| Formula | System | Theory | Remark | Result |
|---|---|---|---|---|
| amorphous In-Ga-Zn-O (In:Ga:Zn = 2:1:3) | Zn atom (bonded to 4 O and 1 H; to 4 O without the defect; 2.08 Å from the defect) at interstitial H (charge -1; as H on metal; nearest metals Zn at 1.9 Å, In at 1.9 Å, Zn at 2.1 Å, Zn at 2.2 Å and In at 3.4 Å) | LAK on r2SCAN geometries | such values missed their lab check; a learned potential made the glass; usually not the lowest form at this charge; includes a lasting rearrangement of the glass | quadrupole coupling C_Q of ⁶⁷Zn -26.6 MHz |
| amorphous indium zinc oxide with an atomic In:Zn ratio of 1:5 | Zn atom (bonded to 3 O and 1 H; to 4 O without the defect; 1.78 Å from the defect) at an O vacancy holding one H (charge +1; as H on metal; the missing O was bonded to 4 Zn; nearest metals Zn at 1.9 Å, Zn at 2.0 Å, Zn at 2.0 Å, Zn at 2.6 Å and In at 3.0 Å) | LAK on r2SCAN geometries | such values missed their lab check; a learned potential made the glass | quadrupole coupling C_Q of ⁶⁷Zn -26.8 MHz |
| amorphous In-Zn oxide (In:Zn = 1:2) | Zn atom (bonded to 4 O; 2.95 Å from the defect) at an O vacancy with one H 2.9 Å away (charge -1; as H on metal; the missing O was bonded to 4 Zn; the metals nearest to the vacant site are Zn at 1.5 Å, Zn at 1.6 Å, Zn at 1.8 Å, Zn at 2.3 Å and Zn at 3.2 Å) | HSE06 on r2SCAN geometries | such values missed their lab check; a learned potential made the glass; it may ionize in a larger cell; metals trap two of the electrons, and in HSE06 such forms are almost never as stable as charge +1 | quadrupole coupling C_Q of ⁶⁷Zn 14.2 MHz |
| amorphous In-Zn oxide (In:Zn = 1:1) | Zn atom (neighbours O at 1.86, 1.87 and 1.95 Å; nearest metal Zn at 2.56 Å; 2.09 Å from the defect) at an O vacancy (charge +2; the missing O was bonded to 1 In and 2 Zn; nearest metals Zn at 2.1 Å, Zn at 2.1 Å, In at 2.5 Å, In at 3.4 Å and Zn at 3.5 Å) | LAK on r2SCAN geometries | such values missed their lab check; a learned potential made the glass | quadrupole coupling C_Q of ⁶⁷Zn 49.3 MHz; field-gradient asymmetry η 0.45 |